Computed values

LAK on r2SCAN geometries run on amorphous GaZnO_x (Ga/Zn = 5/1), Ga atom (with a share of the trapped electrons; neighbours O at 1.88, 1.90 and 1.91 Å; nearest metal Ga at 2.44 Å; 1.65 Å from the defect) at an O vacancy (charge 0; the missing O was bonded to 3 Ga; nearest metals Ga at 1.5 Å, Ga at 1.6 Å, Ga at 2.2 Å, Ga at 3.4 Å and Ga at 3.7 Å) (remark: such values missed their lab check; a learned potential made the glass) finished: quadrupole coupling C_Q of ⁷¹Ga = -33.8 MHz, field-gradient asymmetry η = 0.24
transition-state theory on rev-vdW-DF2//r2SCAN+rVV10 run on amorphous SiO₂ film surface with an areal OH density of 4.1/nm², reaction O-[C3H9Si]* + MoOCl4 → O-MoOCl3* + [C3H9Si]Cl at a full inhibitor layer of (dimethylamino)trimethylsilane (bound by SiMe3(NMe2) + H* → SiC3H9* + C2H7N; 2.8 per nm²), less one molecule per cell,, surface cell area 1.45 nm², p = 10 Pa (remark: not checked against measurements; from a constrained structure, not a true saddle; one patch of a glass that a learned potential made; the slab has a lower form; with estimated vibrations) finished: log10 of the net rate per site in s⁻¹, ignoring competing reactions (250 °C) = -15.0, log10 of the net rate per site in s⁻¹, ignoring competing reactions (400 °C) = -11.8, log10 of the net rate per site in s⁻¹, ignoring competing reactions (550 °C) = -9.7
rev-vdW-DF2 run on solid Rh(C6H10O)(C5H5) (C6H10O has SMILES C=CCOCC=C), molecular crystal, sp. gr. P21/c, Z(primitive) = 4, assumed isotypic with the Co analogue finished: density = 1.835 g/cm³, lattice constant along the unique axis = 7.544 Å
scalar-relativistic PBE0 run on isolated Ar⁰–Ag⁰ atom pair, lowest electronic state found, head-on collision, vs. center-of-mass energy (remark: not checked against measurements) finished: distance of closest approach (at 1000 eV) = 0.577 Å, distance of closest approach (at 3000 eV) = 0.3923 Å
LAK + Boltzmann transport with a constant mean free path run on Ca1 Pt2 [P6₃/mmc, #194], r²SCAN geometry (remark: the same calculation in r2SCAN missed its lab check) finished: apparent carrier density from the size of the mean Hall coefficient at 295 K = 1.36 ×10²² cm⁻³, Hall mobility at 295 K per nm of mean free path = 2.13 cm²/(V s)
transition-state theory on HSE06-D3(BJ)//r2SCAN+rVV10 run on hydroxylated monoclinic ZrO2(-111), with 4.5 bridging OH per nm², reaction O-H* + MoCl5 → O-MoCl4* + HCl, 1.33 nm² cell, gas at 10 Pa (remark: r2SCAN+rVV10 missed its lab check on sticking probabilities; a lower path may exist; includes a rearrangement of the surface; with estimated vibrations) finished: log10 of the net rate per site in s⁻¹, ignoring competing reactions (150 °C) = -3.0, log10 of the net rate per site in s⁻¹, ignoring competing reactions (250 °C) = 0.1, log10 of the net rate per site in s⁻¹, ignoring competing reactions (350 °C) = 2.1, log10 of the net rate per site in s⁻¹, ignoring competing reactions (450 °C) = 3.5
ωB97X-D3(BJ) run on gaseous FeCpH⁻, quartet, anion of: (cyclopentadienyl)hydridoiron finished: shortest Fe-C distance (center to ligand) = 2.246 Å, longest Fe-C distance (center to ligand) = 2.414 Å, Fe-H distance (center to ligand) = 1.647 Å, Cp-Fe-H angle = 176 degrees
LC-ωPBE-D3(BJ)/SMD//B3LYP-D4 run on aqueous-phase reaction between H₂O and Ge(OH)(GeH₃)₂(SiH₃) forming Ge(OH)₂(GeH₃)₂ and SiH₄, 1 M undissociated species in pure water, implicit solvent only (remark: checked against only a few measurements) finished: Gibbs energy of reaction at 25 °C = -19.5 kJ/mol
RPBE on rescaled r2SCAN geometries run on Nb1 P1 [I4₁md, #109], free-standing 0.67 nm thick (100) film, 4 ML, T = 300 K, I ∥ [010] (remark: not checked against measurements) finished: ballistic conductance per width (Fermi level shifted by -0.2 eV) = 3.96 G₀/nm, ballistic conductance per width (Fermi level shifted by -0.1 eV) = 3.52 G₀/nm, ballistic conductance per width (Fermi level shifted by +0.1 eV) = 4.46 G₀/nm, ballistic conductance per width (Fermi level shifted by +0.2 eV) = 3.28 G₀/nm
LAK on r2SCAN geometries run on a-InGaZnO₄ at a low density of 4.75 g/cm³, Zn atom (bonded to 3 O; 3.98 Å from the defect) at an O vacancy (charge +2; the missing O was bonded to 1 In, 1 Ga and 1 Zn; nearest metals In at 2.3 Å, Zn at 2.4 Å, Ga at 2.7 Å, Zn at 2.9 Å and Zn at 3.5 Å) (remark: such values missed their lab check; a learned potential made the glass; includes a lasting rearrangement of the glass) finished: quadrupole coupling C_Q of ⁶⁷Zn = 57.2 MHz
r2SCAN run on non-crystalline Ga₂O₃, O atom (bonded to 3 Ga; 3.80 Å from the defect) at an O vacancy (charge +2; the missing O was bonded to 3 Ga; nearest metals Ga at 2.4 Å, Ga at 2.4 Å, Ga at 3.0 Å, Ga at 3.2 Å and Ga at 3.5 Å) (remark: such values missed their lab check; a learned potential made the glass; includes a lasting rearrangement of the glass) finished: quadrupole coupling C_Q of ¹⁷O = 5.60 MHz, field-gradient asymmetry η = 0.19
r2SCAN-D4//ωB97X-D3(BJ) run on gas-phase dissociative ionization e⁻ + GeMe3(OtBu) → GeMe2(OtBu)⁺ + CH3 + 2 e⁻ (remark: not checked against measurements) finished: thermochemical threshold energy at 0 K = 9.26 eV
RPBE//r2SCAN+rVV10 run on LaF₃ (0001) surface, reaction La* + 3 F* + NMe3(g) → La vacancy + LaF3(NMe3)(g) at a top La atom (originally bonded to 9 F), lateral cell area of 1.33 nm² (remark: not checked against measurements) finished: overall reaction energy per atom removed = 2.39 eV
r2SCAN+rVV10//rev-vdW-DF2 run on conversion of adsorbed CH₂C(O)CHC(CH₂)O and adsorbed oxygen into adsorbed CH₂C(O)CHC(CH)O and adsorbed OH on Co(0001) (remark: not checked against measurements; its magnetic state may differ from rev-vdW-DF2's) finished: reaction energy (each species adsorbed separately) = 0.25 eV
HSE06 run on ordered PbZr₀.₅Ti₀.₅O₃ [R3m, #160], substitutional Al on the Pb site (AlPb), Wyckoff 3a site, 9-fold coordinated by O, mean neighbour distance 2.77 Å finished: distance from the Al atom to its nearest neighbour, O (charge +1) = 1.80 Å, displacement of the Al atom from the lattice site (charge +1) = 1.48 Å, distance from the Al atom to its nearest neighbour, O (charge 0) = 1.80 Å, displacement of the Al atom from the lattice site (charge 0) = 1.44 Å
HSE06 on r2SCAN geometries run on amorphous In-Ga-Zn-O (In:Ga:Zn = 3:1:2), O atom (bonded to 3 In and 1 Zn at 2.01 to 2.19 Å), melt-quench model no. 5, without defects (remark: such values missed their lab check; a learned potential made the glass; the sign means little, as η is near 1) finished: quadrupole coupling C_Q of ¹⁷O = 2.37 MHz
PBEsol + Kubo-Greenwood run on Cu [Fm-3m], randomly placed P atoms on Cu sites, 2.9 per 100 lattice sites, atoms at rest, averaged over directions (remark: not checked against measurements) finished: residual resistivity = 16.2 μΩ cm, residual resistivity per defect concentration = 5.6 μΩ cm per % of sites
r2SCAN-D4//ωB97X-D3(BJ) run on gas-phase ion-pair formation e⁻ + Ta(NtBu)Cl → Ta(NtBu)⁺ + Cl⁻ + e⁻ (remark: not checked against measurements; a ground state's spin is unsure) finished: thermochemical threshold energy at 0 K = 7.89 eV
LAK on r2SCAN geometries run on Al-substituted R3m InGaZnO₄ (Zn-site fraction 4%, dopant density 4.9×10²⁰ cm⁻³), crystalline, separate Ga and Zn layers, periodic dopants (q = 0), undoped r2SCAN cell, w/o SOC (remark: not checked against measurements) finished: band velocity relative to the undoped band's (corrected for the array's band folding, at the Fermi surface) = 1, spectral weight kept by the unfolded band (at the Fermi surface) = 99 %, share of the band on Al (at the Fermi surface) = 0.2 %, share of the band on the replaced atom before doping (at the Fermi surface) = 0.4 %
LDA run on Ge:ZrO₂, tetragonal P42/nmc, 3.12% cation-site substitution with 3.12% O-site vacancies that are not charge-compensated, σ = 0, single SQS configuration, Zr₃₁GeO₆₂ (remark: not checked against measurements) finished: mean optical permittivity = 6.04
RPBE ΔSCF on r2SCAN+rVV10 geometries run on bare Al(111), Mo atom (in MoO2; bonded to 2 O, and to 9 Al of the surface) of the adsorbed product of the step MoO2Cl* → MoO2* + Cl* (earlier: MoO2Cl2 dissociates at its bond to Cl), coverage 0.91 per nm² (remark: not checked against measurements; the product may have lower forms; less sure for a transition metal in a compound) finished: core-level Mo 3d5/2 binding-energy shift (relative to Mo bonded to 2 O and 2 Cl in gaseous MoO2Cl2, after adding the adsorbate-free surface's work function) = -7.84 eV
r2SCAN+rVV10 run on pristine ruthenium (0001) substrate, O atom (in MoO2; bonded to Mo) of the adsorbed product of the step MoO2Cl* → MoO2* + Cl* (earlier: MoO2Cl2 dissociates at its bond to Cl), areal coverage of 0.99 per square nanometer (remark: the product may have lower forms) finished: bond length O-Mo = 1.70 Å, height above the adsorbate-free surface's top heavy atom = 3.4 Å
binary-encounter-Bethe (BEB) theory on Hartree-Fock orbitals with an ωB97M-V threshold run on gaseous Ga(OMe)2, name: dimethoxogallium (remark: not checked against measurements) finished: total electron-impact ionization cross section at 70 eV = 11.2 Å², total electron-impact ionization cross section at 100 eV = 11.3 Å², total electron-impact ionization cross section at 200 eV = 9.47 Å², total electron-impact ionization cross section at 500 eV = 5.93 Å², total electron-impact ionization cross section at 1000 eV = 3.72 Å²
r2SCAN on HSE06 geometries run on Si2N2O [Cmc21], P on Si's site, charge 0, spin 1/2, about C1 symmetry, nucleus: Si with 1 O at 1.65 Å and 3 N at 1.72 to 1.73 Å, 3.02 Å from the atom with the most spin (remark: this charge is never the stable one; the isotropic part lacks core polarization) finished: isotropic ²⁹Si hyperfine coupling a = 5.73 MHz, axial ²⁹Si hyperfine coupling b (A∥ = a + 2b) = -0.98 MHz